| formula | symmetry | method | remark | result |
|---|---|---|---|---|
| Na2LiUS4 | P2/m | r2SCAN | - | average electron effective mass 15.00 mₑ |
| MnGa3 | Pnma | r2SCAN | metallic, and in good metals electrons carry most of the heat | Pugh's ratio B/G 1.28; compressional wave velocity 4.37 km s⁻¹; sound velocity vT (shear mode) 2.71 km s⁻¹; mean sound speed 2.98 km s⁻¹; Debye temperature θD 354 K; minimum lattice thermal conductivity κ_min 0.86 W/(m·K) |